Cs4HfZrI8Br4 in C2/m | GGA-PBEsol (remark: doubtful) | direction-averaged hole mass m_h (harmonic mean): 0.755 m_0
TiSi3O8 in P3m1 | r2SCAN meta-GGA | direction-averaged hole mass m_h (harmonic mean): 1.483 m_0